First-principles data

compound; case; method; remark; non-dissociative adsorption energy (negative if bound) [eV]
β-Si₃N₄(0001) (surface coverage per nm²: 6.0 Cl, 6.0 NH); (dimethylamino)trimethylsilane adsorbed, surface cell area 1.50 nm²; r2SCAN+rVV10; not checked against measurements; -0.41
methylated amorphous SiO₂ with 2.8 Si-CH₃/nm² and 1.4 OH/nm² (model of SiOCH); MoOF4 adsorbed, surface cell area 1.45 nm²; r2SCAN+rVV10; "not checked against measurements; one patch of a glass that a learned potential made; the slab may have a lower form"; -0.91
amorphous Al₂O₃ with 7.2 OH/nm²; trichloro(cyclopentadienyl)hafnium adsorbed, surface cell area 1.11 nm²; r2SCAN+rVV10; "not checked against measurements; includes a surface proton's move; one patch of a glass that a learned potential made; the slab has a lower form"; -1.87
clean Cu(111); "bis(cyclopentadienyl)cobalt adsorbed on a full inhibitor layer of butanethiol (bound by BuSH → C4H9S* + ½ H2; 6.1 per nm²), surface cell area 1.48 nm²"; rev-vdW-DF2//r2SCAN+rVV10; not checked against measurements; -0.32